Calculated properties

Crystal & Space group & Case & Theory & Remark & Result \\
\hline
CsLiHgTe2 & I-4m2 & Hg on Li's site & r2SCAN+rVV10 with HSE06 band edges & further charges may be stable & unpaired electrons (charge +1) 0.00; unpaired electrons (charge 0) 1 \\
Zn2BeO3 & No. 44 & Li_Zn & r2SCAN with HSE06 band edges & further charges may be stable & emission width at 300 K (electron capture at charge 0) 0.69 eV \\